DFT results

[optB88-vdW//rev-vdW-DF2] Al(N(CH₃)₂)2Br adsorbed on the Al-terminated Al₃Ti(110) surface (remark: the same calculation in rev-vdW-DF2 missed its lab check on binding energies): harmonic ΔG_ads at 200 °C, 10 Pa = -1.30 eV, harmonic ΔG_ads at 300 °C, 10 Pa = -0.98 eV, harmonic ΔG_ads at 400 °C, 10 Pa = -0.66 eV
[optB88-vdW//r²SCAN+rVV10] a-HfO₂ with a surface OH coverage of 6.7 per nm², HfCl4 adsorbed on a full inhibitor layer of ethanol (bound by EtOH + OH* → C2H5O* + H2O; 5.9 per nm²), simulation cell cross-section 1.19 nm² (remark: not checked against measurements; one patch of a glass that a learned potential made): adsorption energy for molecular (undissociated) adsorption, negative if favorable = -0.73 eV
[LAK ΔSCF on r²SCAN geometries] amorphous In-Ga-Zn oxide (In:Ga:Zn = 2:1:1), O atom (of a hydroxyl; neighbours Zn at 2.04 Å (which has 4 O), Zn at 2.18 Å (4 O), In at 2.18 Å (6 O); H at 0.989 Å; 0.99 Å from the defect) at interstitial H (charge -1; as a hydroxyl; nearest metals In at 2.5 Å, Zn at 2.5 Å, In at 2.6 Å, In at 2.6 Å and Zn at 2.7 Å) (remark: a learned potential made the glass; metals trap two of the electrons, and in HSE06 such forms are almost never as stable as charge +1; without the cell's charged background, about 0.2 eV higher per unit of positive charge): ΔEB(O 1s) with respect to the pristine-film O average = 1.56 eV
[harmonic transition-state theory on optB88-vdW//rev-vdW-DF2] the reaction Ti(C6H6)* → Ti* + C6H6* on Si-terminated C49-TiSi2(021) (axes a < c < b) (remark: the same calculation in rev-vdW-DF2 missed its lab check on barriers; only an estimate, as no saddle converged): decadic logarithm of the forward rate coefficient in s⁻¹ at 200 °C = -7.8, decadic logarithm of the forward rate coefficient in s⁻¹ at 300 °C = -4.0, decadic logarithm of the forward rate coefficient in s⁻¹ at 400 °C = -1.3, log10 of the backward rate constant in site⁻¹ s⁻¹ at 300 °C and unit coverages = 8.5
[ωB97M-V/SMD//B3LYP-D4] the aqueous cleavage of the Si-N bond of SiF3-NH2 (a cluster model of silicon nitride) by water, 3 further explicit waters, in pure water, associative path (remark: this method missed its lab check; no saddle was found, so a constrained structure stands in for it): electronic energy change from the separated reactants to the first transition state (forming the Si-O bond) = -18.3 kJ mol⁻¹
[rev-vdW-DF2] adsorbed CH₂CHCC on Mo(110) (remark: this method missed its lab check): formation energy w.r.t. CH₄(g) + H₂(g) = 2.70 eV
[optB88-vdW on rev-vdW-DF2 geometries] bare α-Al2O3(0001), ordered monolayer of the thiol C6H5F9S (R-SH → RS* + H*, R = 1H,1H,2H,2H-perfluorohexyl, H* on a surface anion), 2.56 molecules per nm², 1 per cell (remark: this kind of calculation missed its lab check; such changes were mostly too negative): work function shift relative to the uncoated surface, from the vacuum potential step in the absence of band bending = 0.16 eV
[CCSD(T)//ωB97X-D3(BJ)] the gas-phase dissociative electron attachment e⁻ + ZrF2(OH)2 → ZrF2(OH)⁻ + OH (remark: not checked against measurements): thermochemical threshold at 0 K = 4.69 eV